Computed values

G0W0@r2SCAN run on Cs₃Al₂H₃F₆ (No. 194) finished: computed G0W0 band gap = 8.41 eV
DFT (r2SCAN) run on Sm₅ZrN₆(11-20) surface (No. 194) finished: work function φ = 2.44 eV
DFT (r2SCAN) run on K2Ca9Ni6Ru18P24 (Cmm2) finished: area-weighted mean surface energy from the Wulff construction = 0.61 J/m², percentage of total facet area from the dominant form in the equilibrium morphology = 72 %, flatness of the Wulff construction = 5.31, elongation ratio of the Wulff shape = 1, particle sphericity from the Wulff construction = 0.61, 5 nm particle formation energy = -0.782 eV/atom
DFT (r2SCAN) run on CaMg₂AsP (No. 14) finished: computed E_gap = 1.72 eV
DFT (r2SCAN) run on Nb₂Ag₂Hg₇Pb₅S₄ (No. 156) finished: E_form = -0.35 eV/atom
DFT (r2SCAN) run on Sc₂RuAl (No. 225) finished: computed E_gap = 0.00 eV
the study of a defect (r2SCAN, against HSE06's band edges) run on LiCuZnTe₂ (No. 8), Hᵢ finished: ΔH_f of the defect at E_F = E_VBM + E_g/2 in its most favorable growth limit = 1.37 eV
DFT (r2SCAN) run on Ta₄Nb₃WSi₁₆(011) surface (No. 16) finished: surface energy = 2.06 J/m²
the study of adsorption in HSE06 (starting from r2SCAN+rVV10's structures) run on BaAg₂SnS₄(100) surface (No. 23) finished: adsorption energy E_ads of S at the HSE06 level = 0.75 eV
DFT (r2SCAN) run on LuSiBO₅ (No. 14) finished: bulk modulus B = 145 GPa
DFT (r2SCAN) run on LaY₁₀AcN₁₂ (No. 99) finished: percentage of total facet area from the dominant form in the equilibrium morphology = 62 %, elongation ratio of the Wulff shape = 1, 5 nm particle formation energy = -1.744 eV/atom
the study of doping limits (r2SCAN+rVV10, against HSE06's band edges) run on strontium selenogallate (SrGa₂Se₄) (No. 66) finished: E_pin(p-type) − E_VBM = 0.25 eV, n-type doping limit below the CBM = 0.18 eV, larger of the doping-limit offsets E_C − E_lim(n) and E_lim(p) − E_V = 0.25 eV